Task: estimate the SevenNet-l3i5 (machine-learned potential) result for neutral antisite In on the Al sublattice in CdInAlO4 (R3m) (28-atom cell, from the pure elements).
Answer: formation energy 3.66 eV

Task: estimate the rSCAN result for ordered Si1.5Sn0.5C (Cm) (remark: doubtful).
Answer: density of states within about 0.4 eV of the Fermi level 0.085 states/eV per atom